monoclinic zirconium dioxide, Co on the Zr site, total spin moment of 5 μB in the +2 charge state and 4 μB in the +1 charge state; HISS (remark: the same atoms are lower as another defect; the spin is unsure; the host also self-traps holes; such values missed their lab check); vertical valence-band-to-defect transition energy, initial charge +2 2.28 eV
monoclinic HfO2 (space group P21/c), Se on O's site, on the O site with 4 Hf neighbours at a mean 2.20 Å, net spin 1 μB at charge +5 and 0 μB at charge +4; r2SCAN meta-GGA (remark: it has rearranged away from the named sites; one charge is never the lowest (negative U); an unsure charge correction; one charge would lose its carrier to a band; the host also self-traps holes; such energies were too low in their lab check); vertical valence-band-to-defect transition energy, initial charge +5 0.28 eV
GaN (gallium nitride), F on the N site, total spin moment of 0 μB in the +2 charge state and 1 μB in the +1 charge state; r2SCAN meta-GGA (remark: one charge is never the lowest (negative U); such energies were too low in their lab check); vertical electron photoionization energy of the defect in charge state +1 1.25 eV; vertical optical emission energy, defect to valence band, charge +1 before capture 1.12 eV
Si (silicon), interstitial Co atom, total spin moment of 2 μB in the +1 charge state and 1 μB in the 0 charge state; HISS (remark: the spin is unsure; a lower electronic state was found; one charge would lose its carrier to a band; such values missed their lab check); vertical electron photoionization energy of the defect in charge state 0 0.14 eV; vertical optical emission energy, defect to valence band, charge 0 before capture 1.28 eV